WCrP₂ in P3m1 by PBE → density of states within about 0.4 eV of the Fermi energy 0.564 states/eV per atom
TiMoSi₂ in Pmm2, Zn on the Si site (next to 2 Mo, 6 Si and 4 Ti), substituted fraction x = 1/16 by LDA → density of states within about 0.4 eV of the Fermi energy 0.496 states/eV per atom
TiIrO₄ in Cmmm, neutral Ti-on-Ir antisite, 24 atoms per supercell by LDA (VWN) → density of states within about 0.4 eV of the Fermi energy 0.337 states/eV per atom
MnNi3O4 in P2/m, Al substituting for Mn, 1 in 4 by PBEsol (remark: doubtful) → density of states within about 0.4 eV of the Fermi energy 0.271 states/eV per atom, spin polarisation of the electronic states near the Fermi level 1.79 %
Ti₃CN₂ in P-3m1, Mo on the Ti site (next to 6 N), 16.7% Mo-doped by PBEsol → density of states within about 0.4 eV of the Fermi energy 0.364 states/eV per atom
In₂Ga₂As₃Sb in R3m, neutral In monovacancy (site 2 of 2), 32 atoms per supercell by LDA → density of states within about 0.4 eV of the Fermi energy 0.277 states/eV per atom
ordered In₀.₅Ga₀.₅Te in R-3m by PBE+D3(BJ) → density of states within about 0.4 eV of the Fermi energy 0.420 states/eV per atom
Ge₃C in P3m1, neutral Ge monovacancy (site 6 of 6), 32 atoms per supercell by MS2 (remark: doubtful: a label or description may not fit the structure that was computed) → density of states within about 0.4 eV of the Fermi energy 0.169 states/eV per atom
Ti₄CN₃ in R-3m, neutral Ti monovacancy (next to 3 C and 3 N), 32 atoms per supercell by r2SCAN → density of states within about 0.4 eV of the Fermi energy 0.299 states/eV per atom
Laves phase CsBi₂, Cd on the Bi site, substituted fraction x = 1/16 by r2SCAN (remark: doubtful) → density of states within about 0.4 eV of the Fermi energy 0.346 states/eV per atom
In4Te3 in R-3m, neutral In-on-Te antisite (site 2 of 2), 28-atom cell by r2SCAN → density of states within about 0.4 eV of the Fermi energy 0.370 states/eV per atom
ordered Al₀.₇₅In₀.₂₅ in Pm-3m by revPBE → density of states within about 0.4 eV of the Fermi energy 0.448 states/eV per atom, ΔH_mix from the Fm-3m end members Al and In 177.1 meV/atom